{"compound": "VO(AsO4)", "space_group": "P4/n", "method": "r²SCAN+D4", "formation enthalpy [eV/atom]": -1.9}
{"compound": "K7Zn4InSe8", "space_group": "Pm", "method": "r²SCAN", "volume [Å³ per atom]": 29}
{"compound": "Rb2WO(O2)F4", "space_group": "Cmc21", "method": "r²SCAN+rVV10", "bulk modulus [GPa]": 20}
{"compound": "ThRu2Si2", "space_group": "I4/mmm", "method": "r²SCAN", "formation enthalpy [eV/atom]": -1.0}
{"compound": "Zr2Cd3", "space_group": "R-3m", "method": "GGA-PBEsol", "formation enthalpy [eV/atom]": 0.0}
{"compound": "β-TaON", "experiment": "band gap = 2.5 eV", "method": "HSE", "computed band gap Eg [eV]": 3.1}
{"compound": "Mg8Sn3Se14", "space_group": "P2/c", "system": "interstitial Ag", "method": "r²SCAN+rVV10", "remark": "in a cell of 50 atoms", "volume change on inserting one Ag atom [Å^3]": 8.5}
{"compound": "Ba4PdSe3", "space_group": "Pm-3m", "method": "r²SCAN+rVV10", "net spin moment [μ_B/atom]": 0.0}
{"compound": "ZrWMoO8", "space_group": "P21", "method": "r²SCAN+rVV10", "modulus of rigidity [GPa]": 52, "Young modulus [GPa]": 128}
{"compound": "NaBiTiO4", "space_group": "Pca21", "method": "r²SCAN+rVV10", "net spin moment [μ_B/atom]": 0.0}
{"compound": "Zr6In4C3H2", "space_group": "P3m1", "method": "r²SCAN", "remark": "the magnetic order is undecided", "net spin moment [μ_B/atom]": 0.0}
{"compound": "LiSbO3", "space_group": "Pnna", "system": "(011) surface, against: InP", "method": "HSE06, as a correction to r²SCAN+rVV10", "remark": "from the mean of two faces 1.9 eV apart; about 0.9 eV more on a face of like energy", "HSE06 depth of the valence band maximum below the vacuum level [eV]": 7.92, "depth of the HSE06 conduction band minimum below the vacuum level [eV]": 3.61}
{"compound": "AgSc(CO3)2", "space_group": "R-3", "method": "r²SCAN+rVV10", "modulus of rigidity [GPa]": 29, "Young modulus [GPa]": 79}
{"compound": "poitevinite (CuSO4·H2O)", "method": "HSE", "computed direct band gap [eV]": 4.24}
{"compound": "MoPd2", "space_group": "P63/mmc", "method": "r²SCAN", "bulk modulus [GPa]": 210}
{"compound": "Mo6Co5Si2", "space_group": "C2/m", "method": "GGA-PBEsol", "modulus of rigidity [GPa]": 152, "Young modulus [GPa]": 388}
{"compound": "B2 NiGa", "space_group": "Pm-3m", "method": "revTPSS", "net spin moment [μ_B/atom]": 0.0}
{"compound": "Mg2AgIn", "space_group": "P4/mmm", "method": "r²SCAN", "net spin moment [μ_B/atom]": 0.0}
{"compound": "Cs7Mo3O13", "space_group": "P-1", "system": "(10-3) surface, on: anion", "method": "r²SCAN+U", "ΔE_H* (anion site) [eV]": -2.68}
{"compound": "M'-GdTaO4", "method": "r²SCAN", "modulus of rigidity [GPa]": 74, "Young modulus [GPa]": 193}
{"compound": "Sr7Pt7ScGaF48", "space_group": "P1", "method": "r²SCAN", "volume [Å³ per atom]": 15}
{"compound": "SrLaMg2O3F3", "space_group": "Pmc21", "method": "HSE", "formation enthalpy [eV/atom]": -3.4}
{"compound": "(N2O)(CF4)2(PF5)5", "space_group": "R3m", "method": "r²SCAN+rVV10", "theoretical density [g/cm^3]": 2.56, "signed distance to the hull of all other phases (positive above) [meV atom⁻¹]": 26, "cohesive energy per atom [eV/atom]": 4.18}
{"compound": "Cu2Al", "space_group": "I4/mmm", "system": "(103) surface", "method": "r²SCAN", "surface energy [J/m²]": 1.6}